{"compound": "Mg2CdZn2Se5", "space_group": "R3m", "system": "+1% biaxial strain in the (0001) plane", "method": "r²SCAN", "remark": "without LO-TO splitting", "maximum zone-center phonon frequency (no LO-TO splitting) [1/cm]": 319}